Formula	Symmetry	System	Theory	Remark	Result
gaseous aluminium trifluoride (AlF3)	-	F atom (bonded to Al; one of 3 alike), free gas-phase molecule	CCSD(T) with a fixed core hole on r2SCAN+rVV10 geometries	its lab check passed, but lacked some of these elements	F 1s BE shift (reference: F attached to H in HF vapor) -1.15 eV
a-In-Zn-O (cation ratio In:Zn = 2:1)	-	Zn atom (bonded to 4 O; 2.86 Å from the defect) at an O vacancy (charge +2; the missing O was bonded to 3 In; nearest metals In at 2.3 Å, In at 2.7 Å, In at 2.8 Å, Zn at 2.9 Å and Zn at 3.0 Å)	r²SCAN	such values missed their lab check; a learned potential made the glass; includes a lasting rearrangement of the glass	⁶⁷Zn NMR quadrupolar coupling parameter C_Q -20.1 MHz; quadrupolar asymmetry parameter η_Q 0.70
α-Al2O3	R-3c	F on O's site next to Hf on Al's site, charge +1, spin 1/2, about C1 symmetry, nucleus: Al with 6 O at 1.81 to 1.99 Å, 3.55 Å from the atom with the most spin	DD-PBE0 on HSE06 geometries	the isotropic part lacks core polarization	isotropic ²⁷Al HFCC 20.0 MHz; ²⁷Al dipolar hyperfine coupling b (A_∥ = a_iso + 2b) 1.29 MHz
hydroxylated rutile SnO2(110), with 4.7 terminal OH and 4.7 bridging OH per nm²	-	ordered monolayer of the aminosilane C14H16F17NSi (O-H* + R-SiMe2(NMe2) → O-SiMe2R* + HNMe2, R = 1H,1H,2H,2H-perfluorodecyl), coverage 3.11 molecules nm⁻², 2 per surface cell	rev-vdW-DF2	this kind of calculation missed its lab check; sensitive to the slab's thickness	film thickness from the topmost atom of the uncoated substrate to the topmost atom of the monolayer, ignoring hydrogen 13.3 angstrom
non-crystalline In–Ga–Zn oxide with [In]:[Ga]:[Zn] = 3:2:1	-	Ga atom (neighbours O at 1.84, 1.87, 1.87 and 1.89 Å; nearest metal Ga at 3.15 Å; 1.72 Å from the defect) at an O vacancy (charge +2; the missing O was bonded to 1 In and 2 Ga; nearest metals Ga at 1.7 Å, In at 2.4 Å, Ga at 2.9 Å, Ga at 3.0 Å and In at 3.4 Å)	r²SCAN	such values missed their lab check; a learned potential made the glass; includes a lasting rearrangement of the glass; the sign means little, as η is near 1	gallium-71 quadrupolar coupling C_Q -9.4 MHz; quadrupolar asymmetry parameter η_Q 0.90
zinc-blende InP	-	Mg-vacancy pair (Mg_In–V_P), lowest-energy configuration for each charge state	DD-r2SCAN	-	Ω_rel at q = 0 -12.7 Å^3; minimum dE_f/dε over defect orientations for biaxial tensile strain in the (001) plane, charge state 0 32 meV/%; upper bound over defect orientations of the formation energy change per unit tensile biaxial strain in the (001) plane, defect charge 0 89 meV/%; strain derivative of the defect formation energy for uniaxial stress along [110] (tensile strain positive), charge state 0, minimum over defect orientations 7 meV/%; strain sensitivity of the defect formation energy under [110] uniaxial tensile stress, signed maximum over orientations (q = 0) 81 meV/%
V_N near the Si3N4/GaN interface on the polar faces of GaN	-	2.2 Å into amorphous Si3N4 from interface 2 (N face, (000-1), of GaN), site bonded to 3 Si	HSE06	one site in one model; its rebonding leaves an atom further out short of a bond	total spin magnetic moment (q = +2) 1 μB; smallest Si-Si interatomic distance across the vacant site (charge state +2) 2.58 angstrom; highest Hirshfeld atomic spin density, on Si, q = +2 0.28 μB
Zr(NMe2)4 adsorbed on bare monoclinic HfO2(001)	-	coverage 0.95 per nm², intact	ωB97M-V//r2SCAN+rVV10	not checked against measurements; partly dissociated, with a bond stretched by over 18%; the clean slab may have lower forms	adsorption energy E_ads (negative = exothermic) -5.56 eV